Crystal; Symmetry; System; Theory; Result
GaCa3; Fm-3m; under 6 GPa; BLYP; "density of states within about 0.2 eV of the Fermi level 0.740 states/eV per atom; mean Fermi velocity 3.339 10⁵ m/s"
Fe2CoNi; P4/mmm; -0.5% biaxial strain in the (001) plane; LDA; "density of states within about 0.2 eV of the Fermi level 1.618 states/eV per atom; mean Fermi velocity 2.107 10⁵ m/s; spin polarisation near the Fermi level 35.08 %; largest spin moment on one atom 1.713 μB; energy relative to the unstrained cell 0.589 meV/atom; mean in-plane stress, positive in tension -1.695 GPa"
VRbO2; P4/mmm; at the lattice parameters of KVO2; PBEsol; "density of states within about 0.2 eV of the Fermi level 0.817 states/eV per atom; mean Fermi velocity 2.072 10⁵ m/s; spin polarisation near the Fermi level 98.36 %; largest spin moment on one atom 2.195 μB"
HfTaN2; Imm2; -; PBE; "density of states within about 0.2 eV of the Fermi level 0.574 states/eV per atom; mean Fermi velocity 3.030 10⁵ m/s"